First-principles data

Ag2O6TeZn2 in C2/m, no. 12, electron carriers by r2SCAN + spin-orbit coupling => thermopower S with 1e+18 carriers/cm³ at 900 K -528 uV/K, thermopower S with 1e+19 carriers/cm³ at 900 K -340 uV/K, thermopower S with 1e+20 carriers/cm³ at 900 K -157 uV/K
BiCdClO2 in P2_1/m, no. 11, hole carriers by HSE06 + spin-orbit coupling => thermopower S with 1e+18 carriers/cm³ at 900 K 780 uV/K, thermopower S with 1e+19 carriers/cm³ at 900 K 582 uV/K, thermopower S with 1e+20 carriers/cm³ at 900 K 384 uV/K, thermopower S with 1e+21 carriers/cm³ at 900 K 194 uV/K